Sn3Ag2SiAs6 (space group P1)
functional: LDA
remark: doubtful: it includes the strain energy of another functional's geometry
formation energy per atom: 0.06 eV per atom

Ru4CuGa5 (space group P4/mmm)
functional: HSE06
C33: 316.2 GPa
C44: 85.00 GPa
polycrystalline Poisson's ratio ν (Hill average): 0.291
polycrystalline longitudinal sound velocity: 5.568 km/s
polycrystalline transverse sound velocity: 3.022 km/s
θD from the mean sound velocity: 421.9 K

FeTeCl7 (space group P1)
functional: rev-vdW-DF2
remark: doubtful
direction-averaged hole mass mh (harmonic mean): 4.393 m0

Ga2Al2PAs3 (space group P3m1), +1% uniaxial strain along [0001]
functional: r2SCAN
direction-averaged hole mass mh (harmonic mean): 0.230 m0
total energy per atom referenced to zero strain: 1.083 meV atom⁻¹
σ_uniaxial (tensile > 0): 1.558 GPa

GaInS3 (space group P63/mmc)
functional: r2SCAN
remark: doubtful
direction-averaged hole mass mh (harmonic mean): 0.122 m0

NbZr2Si2 (space group P4/mbm), uniaxially strained by -2.4% along [110]
functional: r2SCAN
mean transverse normal strain: 0.662 %

Mg3Sn4GeO8 (space group Pm), at 4.5 GPa
functional: rev-vdW-DF2
theoretical band gap: 0.33 eV

MgRh4ZnGa2 (space group P4/mmm), P4/mmm order with 33% unlike pairs
functional: PET-OMat-S (machine-learned potential)
V/N: 14.1 Å^3/atom

Pd3Ge (space group Fm-3m)
functional: PBEsol
V/N: 14.5 Å^3/atom

Rb3ReH6 (space group Fm-3m)
functional: PET-OMat-S (machine-learned potential)
formation energy per atom: -0.05 eV per atom

Sn4HfS8Se2 (space group C2/m), (001)-plane biaxial strain: +3%
functional: LDA
theoretical band gap: 0.51 eV

Co3WMo (space group Cc)
functional: BLYP
remark: doubtful: it includes the strain energy of another functional's geometry
formation energy per atom: 0.13 eV per atom

PdIr2Si2 (space group P4/mbm)
functional: PET-OMat-S (machine-learned potential)
min. optical phonon freq. at Γ (imag. as negative): 34.02 cm^-1

AlInSc3N5 (space group R3m), (10-10)-plane biaxial strain: +0.75%
functional: r2SCAN
direction-averaged hole mass mh (harmonic mean): 0.649 m0
total energy per atom referenced to zero strain: 1.555 meV atom⁻¹
average of the two in-plane principal stresses (tension taken as positive): 3.287 GPa

Ta3W3Ti2 (space group Immm), at 16 GPa
functional: r2SCAN
V/N: 15.7 Å^3/atom

PbVO2H (space group P4/mmm)
functional: HSE06
total magnetic moment per atom: 0.00 μB per atom